Simulation summary

a regular O atom near the interface of SiO2 on 4H-SiC(1-100) (1.3 Å into the amorphous SiO2 from interface 2, total charge +1, reaction: H in a bond of the channel → H on the interface's O) was studied in r2SCAN + transition-state theory with a kT/h prefactor (remark: one path at one site in one model; the bonds that change differ from those named; not checked against measurements), where its log10(k_forward [s⁻¹]), ZPE included, at 125 °C equals 2.6, its log10(k_forward [s⁻¹]), ZPE included, at 400 °C equals 7.0, its log10 of the backward rate constant in s⁻¹, including ZPE correction, at 125 °C equals -6.4 and its log10 of the backward rate constant in s⁻¹, including ZPE correction, at 400 °C equals 1.7.

Within HSE06 + transition-state theory with a kT/h prefactor, O vacancy near the amorphous La2O3/amorphous HfO2 interface (2.3 Å into the amorphous HfO2 from interface 1, total charge +1, reaction: H in the O vacancy → the vacancy + H on a nearby anion) (remark: one path at one site in one model; not checked against measurements) is found to have a log10(k_forward [s⁻¹]), ZPE included, at 125 °C of -31.2 and a log10(k_forward [s⁻¹]), ZPE included, at 400 °C of -12.9.

a silicon dangling bond back-bonded to three silicon atoms near the interface of HfSiO4 with Si(001) (0.6 Å into the Si from interface 1, the upper (001) face of Si against HfSiO4, total charge +1, reaction: Si-H + H in a bond of the channel → bare Si + H2) was studied in r2SCAN + transition-state theory with a kT/h prefactor (remark: one path at one site in one model; the H2 is bound to the site; the reactants have a lower arrangement; the same calculation in HSE06 missed its lab check), where its log10(k_forward [s⁻¹]), ZPE included, at 125 °C equals 4.2 and its log10(k_forward [s⁻¹]), ZPE included, at 400 °C equals 8.0.

a near-interface Si dangling bond backed by three O, SiO2 on Si(110) (4.3 Å into the amorphous SiO2 from interface 2, total charge 0, reaction: Si-H + H2O → Si-OH + H2) was studied in r2SCAN + transition-state theory with a kT/h prefactor (remark: one path at one site in one model; may include a change elsewhere in the stack; the reactants have a lower arrangement; not checked against measurements), where its log10(k_forward [s⁻¹]), ZPE included, at 125 °C equals 3.9 and its log10(k_forward [s⁻¹]), ZPE included, at 400 °C equals 7.8.